DFT results

Bi1 O8 Sr6 (Fm-3m)
functional: DFT (r2SCAN)
contrast of the reflectance between polarisations at 633 nm: 0 points
mean ε2 of the transitions between bands from 800 to 2500 nm: 0.0
mean absorption of a small sphere in water from 700 to 1350 nm: 0.237 μm² per μm³
mean absorption of a small sphere in water from 400 to 700 nm: 2.7 μm² per μm³

O6 Si2 Zr1 (C2/c)
functional: DFT (r2SCAN)
electronic permittivity by r2SCAN: 2.99